Calculated properties

amorphous SiCN:H dielectric whose H atomic fraction is 39% (represented by Si<sub>36</sub>N<sub>22</sub>C<sub>28</sub>H<sub>54</sub>), reaction Si-CH3 + CH3OH → Si-OCH3 + CH4 of one molecule with one Si-CH3 bond, at one 1.86 Å bond picked for a low transition state, with the attacked Si bonded to 2 N and 2 C, and the leaving C to 3 H and 1 Si at angles of 110°, 111° and 112° to the bond
functional: r2SCAN+rVV10
remark: the glass is a bond-switching model
zero-point energy correction to the pre-reaction complex energy (relative to the free gas and the empty glass): 0.05 eV
transition-state ΔZPE with respect to the free molecule and the bare glass: -0.05 eV
ZPE correction to the reaction energy (relative to the free gas and the empty glass, by-product removed to the gas phase): -0.01 eV

amorphous phase of In-Ga-Zn-O with 2:2:1 cation stoichiometry, O atom (of a hydroxyl; neighbours Zn at 2.07 Å (which has 4 O), In at 2.22 Å (5 O), In at 2.32 Å (6 O); H at 0.969 Å; 0.97 Å from the defect) at interstitial H (charge -1; as a hydroxyl; nearest metals Zn at 2.4 Å, Zn at 2.5 Å, In at 2.8 Å, In at 2.9 Å and In at 2.9 Å)
functional: r2SCAN ΔSCF
remark: a learned potential made the glass; metals trap two of the electrons, and in HSE06 such forms are almost never as stable as charge +1; includes a lasting rearrangement of the glass; without the cell's charged background, about 0.2 eV higher per unit of positive charge
ΔE<sub>B</sub>(O 1s) with respect to the pristine-film O average: 0.97 eV

amorphous In-Ga-Zn oxide (In:Ga:Zn = 1:1:2), Zn atom (neighbours O at 1.97, 1.98 and 2.17 Å; H at 1.53 Å; nearest metal Zn at 2.83 Å; 1.53 Å from the defect) at interstitial H (charge -1; as H on metal; nearest metals Zn at 1.5 Å, In at 2.0 Å, In at 3.3 Å, Zn at 3.6 Å and In at 3.7 Å)
functional: LAK ΔSCF on r2SCAN geometries
remark: not checked against measurements; a learned potential made the glass; usually not the lowest form at this charge; includes a lasting rearrangement of the glass; without the cell's charged background, about 0.2 eV higher per unit of positive charge
ΔE<sub>B</sub>(Zn 2p) with respect to the pristine-film Zn average: 0.37 eV

antipolar Pbca-Hf<sub>0.5</sub>Zr<sub>0.5</sub>O<sub>2</sub> with 12.5% of the host cations replaced by yttrium and 12.5% by tantalum, stress-free, one quasi-random Hf12Zr12Y4Ta4O64 cell
functional: DFT (r2SCAN)
remark: not checked against measurements
pseudocubic short-axis length: 5.044 Å
length of the middle pseudocubic axis: 5.102 Å
pseudocubic long-axis length: 5.256 Å

cubic tantalum carbide (TaC) (space group Fm-3m), B randomly substituted for C, 2.9 per 100 lattice sites, or 6% of the C sites
functional: DFT (PBEsol)
mass density: 14.5 g/cm³
relative volume difference from the pristine crystal with the same number of sites (uncertain by 0.5 percentage points or more): 0.5 %

scission of the Si-N bond of Si(NH<sub>2</sub>)<sub>2</sub>F-NHSiH<sub>3</sub> (a Si3N4 model cluster) by NH<sub>2</sub>O⁻ in aqueous solution, 3 further explicit waters, etchant at 1 mol/L, associative path
functional: r2SCAN-D4/SMD//B3LYP-D4
remark: this method missed its lab check
Gibbs energy change ΔG for forming the prereaction complex from the separated reactants at 25 °C: 14.2 kJ mol⁻¹
ΔG<sub>TS1</sub> relative to the sum of the isolated reactants (Si–O bond making, T = 25 °C): 43.3 kJ mol⁻¹
G<sub>rel</sub> of the 1st intermediate (adduct, T = 25 °C, referenced to separated reactants): -16.0 kJ mol⁻¹
relative Gibbs energy of TS2 (hydrogen transfer, 25 °C, separated reactants as zero): -7.7 kJ mol⁻¹
Gibbs free energy of the second intermediate (adduct) relative to the separated reactants at 25 °C: -20.0 kJ mol⁻¹
ΔG(TS3, Si–O formation) vs. separated reactants at 25 °C: 34.1 kJ mol⁻¹

clean Co(0001) surface, Cl atom (bonded to 3 Co of the surface; one of 2 alike) of reacted MoOCl4 (split into Cl2MoO (on Co) and 2 × Cl (on Co)), coverage 1.19 per nm²
functional: r2SCAN on r2SCAN+rVV10 geometries
remark: other products may be lower
ground-state partial charge on Cl from Bader analysis: -0.53 e
Q<sub>Bader</sub> of Cl (final state, incl. core-hole charge): -0.04 e
adsorbate Bader electron gain in the core-hole state (overstates charge transfer): 0.60

theta-Al2O3 (space group C2/m), vacancy of Al, charge -1, spin 1, on the Al site with 4 O at a mean 1.77 Å, about C2h symmetry, nucleus: Al with 6 O at 1.85 to 2.02 Å, 1.89 Å from the atom with the most spin, mean of 4 alike
functional: hybrid DFT (HSE06)
²⁷Al quadrupolar coupling constant: 3.41 MHz
asymmetry parameter η: 0.20
N↑ − N↓ in the atom's Voronoi cell: -0.005 electrons
integrated s spin density inside the atomic PAW sphere: -0.003 electrons
p-orbital spin population in the atom's PAW sphere: -0.005 electrons

ZrCl<sub>4</sub> adsorbate on a clean NiSi(010) substrate, space group Pnma (No. 62, standard setting), b shortest, coverage 0.89 per nm², intact
functional: rev-vdW-DF2
remark: not checked against measurements; may include a relaxation of the slab itself; the thin slab distorts; the surface is metastable, as it has a lower form; a bond of the surface opens
adsorption energy, defined as E(adsorbate/surface) − E(surface) − E(free adsorbate): -1.96 eV

Sn(NMe2)4 adsorbed on fluorinated monoclinic ZrO2(-111), with 18.0 F per nm², coverage 0.75 per nm², intact
functional: HSE06-D3//r2SCAN+rVV10
remark: not checked against measurements; the surface is metastable, as it has a lower form; a bond of the surface opens
adsorption energy, defined as E(adsorbate/surface) − E(surface) − E(free adsorbate): -2.35 eV

adsorbed CH<sub>3</sub>OH on Si-terminated TaSi<sub>2</sub>(10-12)
functional: detailed balance with unit sticking on r2SCAN+rVV10//rev-vdW-DF2
remark: the same calculation in rev-vdW-DF2 missed its lab check on binding energies
log10 of the thermal desorption rate constant k<sub>des</sub> in s⁻¹ at 200 °C: 9.9
log10 of the thermal desorption rate constant k<sub>des</sub> in s⁻¹ at 300 °C: 11.0
log10 of the thermal desorption rate constant k<sub>des</sub> in s⁻¹ at 400 °C: 11.7

4H-silicon carbide, oxygen interstitial neighboring the nitrogen interstitial, 4H polytype, charge +1, on the C site with 4 Si at 1.89 Å, atom: N with 2 C at 1.44 to 1.49 Å and 1 Si at 1.63 Å, part of the defect
functional: PBEsol ΔSCF on r2SCAN geometries
remark: such values missed their lab check
N 1s core-level binding energy shift relative to substitutional N on the C site in charge state +1: -0.67 eV

Pca2₁ Hf<sub>0.5</sub>Zr<sub>0.5</sub>O<sub>2</sub> with 6.25% Nb on cation sites and 3.12% N on anion sites, stress-free, one quasi-random Hf15Zr15Nb2O62N2 cell, uniform polarization reversal with oxygen crossing the cation planes, through Pbcm
functional: r2SCAN+rVV10
remark: this method missed its lab check; real films switch at far lower fields
intrinsic E<sub>c</sub> from the steepest slope of the path (forward): 15.4 MV/cm
intrinsic coercive field for backward switching, from the steepest slope of the energy path: 15.0 MV/cm

gas-phase EI fragmentation pathway SiCl<sub>3</sub>(OAc) + e⁻ → SiCl<sub>2</sub>(OAc) + Cl⁺ + 2e⁻
functional: PBE0-D3(BJ)//ωB97X-D3(BJ)
remark: not checked against measurements
thermodynamic energy threshold E<sub>thr</sub> at 0 K: 17.61 eV

gas-phase dissociative ionization e⁻ + GaMe2(NC4H8) → GaMe2 + NC4H8⁺ (rearranged) + 2 e⁻, ligand: pyrrolidino
functional: PBE0-D3(BJ)//ωB97X-D3(BJ)
remark: not checked against measurements
thermodynamic energy threshold E<sub>thr</sub> at 0 K: 8.50 eV

cubic molybdenum (Mo) (space group Im-3m), in compression along [100], other stresses relaxed
functional: DFT (r2SCAN)
lateral strain normal to both the load axis and [010] at 10.5% axial compression: 3.7 %
lateral strain normal to both the load axis and [010] at 12% axial compression: 4.8 %

polar orthorhombic (Pca21) HfO2 with C on 6.25% of the cation sites, stress-free, one quasi-random Hf30C2O64 cell
functional: hybrid DFT (HSE06)
mean strain-clamped static permittivity, electronic plus ionic: 19.8
static relative permittivity ε<sub>r</sub> along the long axis a at constant strain: 17.9
κ along b (static, fixed strain): 20.0
static relative permittivity ε<sub>r</sub> along the polar c-axis at constant strain: 21.7

gaseous SiHMe(OEt)2, name: diethoxy(methyl)silane (DEMS)
functional: ωB97M-V without VV10//ωB97X-D3(BJ)
remark: not checked against measurements
isotropic static electronic polarizability: 14.3 Å³

substitutional Cl on the Si site at the coherent C54 TiSi<sub>2</sub>(001)/O-terminated α-quartz SiO<sub>2</sub>(0001) interface, one solute atom per 0.59 nm², matched at 1:1 surface cells, rotated by 0.1°, SiO2 strained by -2.9% and -3.4%, with a the shortest axis and c the longest
functional: DFT (r2SCAN)
remark: not checked against measurements; an idealized interface, with no sites tried inside the SiO2; the fracture surfaces are metastable; the host has moments that may be an artifact; the conductor would break within itself first; the bare oxygen-rich face may have a lower form
E<sub>seg</sub>^FS, substitutional solute from bulk TiSi<sub>2</sub> to the TiSi<sub>2</sub> fracture surface (negative = bound): -3.92 eV

cubic indium oxide, oxygen vacancy defect, charge +1, spin 1/2, about C1 symmetry, nucleus: In with 5 O at 2.08 to 2.19 Å, with the most spin
functional: r2SCAN on HSE06 geometries
remark: probably depends on the cell's size; the isotropic part lacks core polarization
¹¹⁵In isotropic hyperfine constant: 766 MHz
axial hyperfine parameter b for indium-115 (with A∥ = a + 2b): 14.8 MHz

gaseous ScCl2(NHMe), name: dichloro(methylamido)scandium
functional: ωB97M-V//ωB97X-D3(BJ)
weight of Sc-centered 3d orbitals in the relaxed anion's excess-electron orbital: 56 %
weight of Sc-centered 4s orbitals in the relaxed anion's excess-electron orbital: 29 %
weight of the relaxed anion's excess-electron orbital outside the span of the occupied free-atom shells: 15 %
root-mean-square radius of the excess electron's orbital at the optimized anion geometry: 1.8 Å

the reaction SiH3CH3* → SiH2CH3* + H* on Cu(111)
functional: rev-vdW-DF2
remark: this method missed its lab check
activation barrier relative to the adsorbed reactant: 0.07 eV
transition-state energy relative to the gas-phase reactant: -0.33 eV

gas-phase electron-impact dissociative ionization e + MoCl<sub>3</sub>Br<sub>2</sub> → MoCl<sub>3</sub>Br⁺ + Br + 2e
functional: PBE0-D3(BJ)//ωB97X-D3(BJ)
remark: not checked against measurements
thermodynamic energy threshold E<sub>thr</sub> at 0 K: 9.96 eV

clean W(110) surface, HfCl4 adsorbed on a full inhibitor layer of (dimethylamino)dimethyl(octyl)silane (bound by SiMe2(nOct)(NMe2) → SiC11H26N* + CH3*; 1.3 per nm²), 1.48 nm² cell
functional: r2SCAN+rVV10
remark: it binds more strongly between the inhibitors
minimum Hf(molecule)–H(inhibitor) distance: 2.55 Å
precursor Hf height relative to the top of the undisturbed layer (highest heavy atom): -0.5 Å
adsorbate net charge from Bader analysis: -0.03 e